Simulation summary

PBE0 predicts that Sn4Pb3GeSe2Te6 (space group Pm) (remark: doubtful: it includes the strain energy of another functional's geometry) has an energy of mixing ΔE_mix (reference states: Sn2Ge2SeTe3 and Sn2Pb2SeTe3, both in space group R3m) of 1.757 meV per atom.